Calculated properties

Compound  Case  Functional  Remark  Result
the reaction SiCl2OC(CH3)(CHC(CH3)(O))* → SiClOC(CH3)(CHC(CH3)(O))* + Cl* on Co/Si-terminated CoSi2(110)  -  RPBE//rev-vdW-DF2  not checked against measurements  reaction energy (each species adsorbed separately) -0.11 eV
Al(CH3)3* → Al(CH3)2* + CH3* on Cp-precovered (3.7 nm⁻²) Al/Ni-terminated NiAl(110)  1.64 nm² cell  rev-vdW-DF2  this method puts whole depositions too far uphill; it may split as it lands; an adsorbed state may be short-lived  reaction energy (each species adsorbed separately) 0.32 eV
As2Se3 glass  reaction Se-Se + HF → Se-F + H-Se of one molecule with one Se-Se bond, at one 2.35 Å bond picked for a low transition state, with the attacked Se bonded to 1 Se and 1 As, and the leaving Se to 1 Se and 1 As at an angle of 92° to the bond  rev-vdW-DF2 on r²SCAN+rVV10 geometries  the same calculation in r2SCAN+rVV10 missed its lab check on reaction energies; a learned potential made the glass; the attacked bond doesn't fully break  reaction energy (from the free gas and the empty glass, negative if favourable) 0.95 eV
the reaction NH3* → NH2* + H* on Ru(10-15) precovered with 8.9 NH per nm²  1.35 nm² cell  optB88-vdW//rev-vdW-DF2  not checked against measurements  reaction energy (each species adsorbed separately) -0.25 eV
the reaction Al(CH3)3* → Al(CH3)2* + CH3* on Al-terminated RuAl(100) precovered with 3.1 (Cp) per nm²  1.61 nm² cell  optB88-vdW//rev-vdW-DF2  this method puts whole depositions too far uphill; an adsorbed state may be short-lived  reaction energy (each species adsorbed separately) 0.18 eV
CNH* → CN* + H* step on a θ-CuAl2(101) slab with mixed Al/Cu termination  -  rev-vdW-DF2  not checked against measurements  reaction energy (each species adsorbed separately) -0.01 eV
hydroxylated monoclinic HfO2(-111), with 2.3 terminal OH and 2.3 bridging OH per nm²  reaction O-TaCl4* + H2O → O-TaCl3(OH)* + HCl (co-reactant's ligand exchange; following O-H* + TaCl5 → O-TaCl4* + HCl; the grafted Ta is bonded to two O of the surface), 1.31 nm² cell  rev-vdW-DF2//r²SCAN+rVV10  not checked against measurements; the reference surface relaxed to a lower form; the surface rearranged as it relaxed  reaction energy (from the separated reactants to the separated products) 0.13 eV; reaction energy (from the separated reactants to the separated products, at the best site found) -0.23 eV
SiBr2Cl_ads → SiBrCl_ads + Br_ads on silicon-terminated Mo5Si3(110)  -  optB88-vdW//rev-vdW-DF2  not checked against measurements  reaction energy (each species adsorbed separately) -1.00 eV